Task: estimate the PBEsol result for Mg3Y2In3 (P-6m2).
Answer: length of lattice vector a 5.137 Å, cell length c 9.192 Å, ρ 4.705 g/cm^3 and mean nearest-neighbour distance 2.996 Å

Q: What does PBEsol give for a two-dimensional structure of SbVSe4?
A: The length of lattice vector a is 3.524 Å, the unit cell dimension b is 6.636 Å, the mean nearest-neighbour distance is 2.516 Å, the vertical distance between the top and bottom atoms is 3.084 Å, the shortest Sb–X distance (X in the first shell) is 2.722 Å and the longest Sb bond length in the first coordination shell is 2.734 Å.